Calculated properties

compound	symmetry	case	functional	remark	result
Cs6Br3Cl2	C2/m	-	r2SCAN+rVV10 shifted to the HSE06 gap	-	refractive index at 589 nm (at 30° from a) 1.20; refractive index at 589 nm (along b) 1.19; refractive index at 589 nm (at 49° from c) 1.33
Sr2CaWO6	P21/c	W on Ca's site, in the growth that favours it most	r2SCAN with HSE06 band edges	-	formation energy with Fermi level at valence band top (charge +2) -5.68 eV; formation energy with Fermi level at valence band top (charge +1) -1.85 eV; formation energy with Fermi level at valence band top (charge 0) 2.42 eV
RbAuSe₂O₈	C2/m	temp. 300 K	r2SCAN	-	lattice thermal conductivity (b) 2.9 W/(m K)
In₂Ba₃O₆	I4/mmm	-	r2SCAN	-	mean linear thermal expansion at 300 K 13.3 ppm/K; fully quasi harmonic thermal expansion at 300 K 14.5 ppm/K; mean Gruneisen parameter at 300 K 1.87; thermal pressure at 300 K 3.9 MPa/K; zero point swelling 0.64 % of volume
In₅FeCa	P4/mmm	-	r2SCAN	-	energy above hull 68 meV/atom
amorphous SrO/GaAs interface	-	-	r2SCAN	a learned potential made the glass; this method failed its lab check	insulator density 4.264 g/cm³; insulator's optical permittivity 3.365
n = 2 Ruddlesden–Popper Hf₂Ba₃S₇	-	holes	HSE06 with spin–orbit coupling	-	highest power factor over relaxation time (with a coefficient of at least 100 microvolt per K, 300 K) 9.4 ×10¹⁰ W/(m K² s)
Sn₂ZnAuSr	I4̄m2	-	r2SCAN	-	field gradient Vzz (Au) -10.1 ×10²¹ V/m²; field gradient's asymmetry (Au) 0.00
V3MnRu4	Pmmm	-	r2SCAN with spin–orbit coupling	-	magnetic anisotropy constant 0.036 MJ/m³; magnetic anisotropy energy 0.024 meV per magnetic atom
AuYCaTe₃	Pnma	197Au Mössbauer spectrum	r2SCAN+rVV10	-	quadrupole splitting (Au) 0.74 mm/s; field gradient Vzz (Au) 6.68 ×10²¹ V/m²; field gradient's asymmetry (Au) 0.54
InP3 on GaN(000-1)	-	-	r2SCAN with HSE06 band edges	this method failed its lab check	electron barrier 1.04 eV; hole barrier 2.12 eV
AuBa₈N₂	C2/c	-	r2SCAN+rVV10	-	plasma frequency 0.70 eV; rms Fermi velocity 1.51 ×10⁵ m/s; resistivity times mean free path 163 ×10⁻¹⁶ Ω m²; lowest plasma frequency 0.53 eV; highest plasma frequency 0.90 eV; resistivity times mean free path along best axis 107 ×10⁻¹⁶ Ω m²
Sr3Pd8Au	R-3m	-	r2SCAN	-	field gradient Vzz (Au) -33.9 ×10²¹ V/m²; field gradient's asymmetry (Au) 0.00; quadrupole coupling size (Au) 449 MHz; highest NQR line (Au) 224 MHz
A-site-ordered perovskite Fe₄Cu₃DyO₁₂	-	temp. 300 K	r2SCAN+U	-	median free path (heat carriers) 4.6 nm; median speed (heat carriers) 3.0 km/s; median lifetime (heat carriers) 1.5 ps
ZnO(0001̄) covered by MnSi	-	-	r2SCAN	-	interface energy 0.30 J/m²
Sr₃O₅C	I4/mcm	S_O defect, 16l Wyckoff site, x = 0.12, y = 0.62, z = 0.33, chemical potential limit most favouring the defect	r2SCAN with HSE06 band edges	-	formation energy with Fermi level at valence band top (charge +1) 0.84 eV
MgBa₂Si₂O₇	P4̄2₁m	holes	HSE06 with spin–orbit coupling	The holes are so heavy that they may hop rather than move in bands, which the calculation assumes	highest power factor over relaxation time (900 K) 11 ×10¹⁰ W/(m K² s)
V3PdAu	I4mm	-	r2SCAN	-	field gradient Vzz (Au) -12.3 ×10²¹ V/m²; field gradient's asymmetry (Au) 0.00
WSc₂O₆	P4₂/mnm	Mn_Sc defect, at the defect's most favorable μ limit	r2SCAN with HSE06 band edges	further charges may be stable	formation energy with Fermi level in mid gap 0.39 eV
Ru₃FeTi₄	Pmmm	-	r2SCAN with spin–orbit coupling	-	orbital moments (spins along b, Fe) 0.018 μB; orbital moments (spins along c, Fe) 0.018 μB
anatase TiO₂	-	Mo_Ti defect, at the defect's most favorable μ limit	r2SCAN with HSE06 band edges	further charges may be stable	formation energy with Fermi level at valence band top (charge 0) 0.74 eV
AlCuTeS	Cc	-	GW (G0W0@r2SCAN)	-	calculated least direct gap 2.66 eV; calculated band gap with spin-orbit coupling 2.63 eV; calculated least direct gap with spin-orbit coupling 2.63 eV
AgMnLa₂As₂O₂	P4̄m2	-	r2SCAN	-	rms displacement at 298 K (La, c) 0.088 Å; rms displacement at 298 K (La, perpendicular to c) 0.076 Å; rms displacement at 298 K (Mn, c) 0.106 Å; rms displacement at 298 K (Mn, perpendicular to c) 0.088 Å; rms displacement at 298 K (Ag, c) 0.157 Å; rms displacement at 298 K (Ag, perpendicular to c) 0.102 Å
AlSr₃HO₄	I4/mcm	electrons	HSE06 with spin–orbit coupling	-	Seebeck coefficient at 900 K (doping 1e+18 per cm³) -798 μV/K; Seebeck coefficient at 900 K (doping 1e+19 per cm³) -599 μV/K; Seebeck coefficient at 900 K (doping 1e+20 per cm³) -401 μV/K; Seebeck coefficient at 900 K (doping 1e+21 per cm³) -203 μV/K